Simulation summary

Crystal; Space group; Method; Result
InMnTa₆; Pm3̄; r2SCAN; "number of 5d electrons per tantalum atom in filled states 4.1; EF-referenced center of mass of the occupied Ta 5d partial DOS -2.08 eV; number of 3d electrons per manganese atom in filled states 5.5; EF-referenced center of mass of the occupied Mn 3d partial DOS -2.70 eV; number of 5s electrons per indium atom in filled states 1.0; EF-referenced center of mass of the occupied In 5s partial DOS -7.16 eV"
AuBa₄Ga; P4/mmm; r2SCAN+rVV10; "number of 5p electrons per barium atom in filled states 6.0; EF-referenced center of mass of the occupied Ba 5p partial DOS -14.28 eV; number of 5d electrons per gold atom in filled states 9.8; EF-referenced center of mass of the occupied Au 5d partial DOS -4.46 eV; number of 4s electrons per gallium atom in filled states 1.7; EF-referenced center of mass of the occupied Ga 4s partial DOS -5.56 eV"
CuPdRh₂Sc₄; R3̄m; r2SCAN; "number of 3d electrons per scandium atom in filled states 1.8; EF-referenced center of mass of the occupied Sc 3d partial DOS -2.43 eV; number of 4d electrons per rhodium atom in filled states 8.4; EF-referenced center of mass of the occupied Rh 4d partial DOS -2.79 eV; number of 4d electrons per palladium atom in filled states 9.3; EF-referenced center of mass of the occupied Pd 4d partial DOS -3.91 eV"
low kalsilite (AlKO₄Si); -; r2SCAN; "number of 2p electrons per oxygen atom in filled states 5.2; band center ε_2p − E_VBM of occupied O states -2.36 eV"